Calculated properties

Calculations on Cu2SiTe3 (Cmc2_1, orthorhombic) with MGGAC yield a directional harmonic mean hole mass ⟨1/mh*⟩⁻¹ of 0.578 m₀.

With r2SCAN, we obtain for Lu2TiO5 (C2/c, monoclinic) a frequency of the lowest Γ-point optical mode (negative values denote imaginary frequencies) of -121.2 cm-1.

Calculations on Ti6Nb4CoPd (I4/mmm) (+1.5% biaxial strain in the (110) plane) with PBEsol yield a lattice constant a of 4.409 Å, a cell parameter along the c axis of 19.72 Å, a theoretical density of 7.144 g/cm³, an average nearest-neighbour interatomic distance of 2.727 Å, a shortest center-to-vertex distance in the Pd coordination polyhedron of 2.673 Å and a maximum first-shell bond length around palladium of 2.673 Å.

Calculations on Zn2ZrO4 (Fd-3m, cubic) with PBEsol yield a shear modulus (VRH average) of 43.55 GPa, a Young's modulus (Voigt–Reuss–Hill average) of 120.3 GPa, an elastic stiffness constant C11 of 197.9 GPa, an elastic stiffness constant C12 of 153.2 GPa and an elastic stiffness constant C44 of 67.97 GPa.

With r2SCAN, we obtain for Cd2ZnSeSTe (Imm2) a volume of 27 A^3/atom.

Calculations on Hf4NiCu (P4/mmm, tetragonal) with BLYP yield a computed energy gap of 0.0 eV.

Calculations on GaAl4P2As3 (I-4m2, tetragonal) (+1.5% uniaxial strain along [110]) with PBEsol yield an energy relative to the unstrained structure of 1.211 meV per atom and a uniaxial stress (tension positive) of 1.208 GPa.

Calculations on Zr3SiSe (Cmcm, orthorhombic) (+2.4% biaxial strain in the (001) plane) with LDA yield a density of states within about 0.2 eV of the Fermi energy of 0.760 states/eV per atom.